DFT results

formula & symmetry & case & theory & remark & highest optical phonon frequency at Γ [cm-1] \\
\hline
cubic perovskite Cl$_{3}$CsYb & Pm$\bar{3}$m & +2.4% uniaxial strain along [110], other dimensions held & DFT-r2SCAN & without LO-TO splitting & 235 \\
RbLi2Sb & R-3m & - & DFT-PBEsol & without LO-TO splitting & 387 \\
ordered TaSi$_{0.5}$Ge$_{0.5}$ & P2/m & - & PET-OMAD-S (machine-learned potential) & without LO-TO splitting & 382 \\
ordered Al$_{0.5}$In$_{0.5}$GaS$_{2}$Se & P1 & - & DFT-PBEsol & without LO-TO splitting & 423 \\
Cu$_{5}$Pd & Cmmm & - & EAM (force field) & without LO-TO splitting & 259 \\
GePb$_{2}$Te$_{3}$ & P$\bar{3}$m1 & - & optB88-vdW & without LO-TO splitting & 132 \\
MgHg2S3 & Cc & +3.6% uniaxial strain along [010], other dimensions held & DFT-r2SCAN & without LO-TO splitting & 323 \\
Cu$_{2}$FePd & P4mm & -1% uniaxial strain along [100] & DFT-r2SCAN & without LO-TO splitting & 256 \\